First-principles data

Task: estimate the GGA-PBEsol result for TaRu2Sb in No. 123.
Answer: single-crystal elastic constant C13 191.2 GPa, single-crystal elastic constant C33 353.6 GPa, single-crystal elastic constant C44 46.35 GPa, directionally averaged bare plasma frequency 5.169 eV, ab-plane unscreened plasma frequency 4.066 eV and Drude plasma energy ħω_p along the c axis 6.863 eV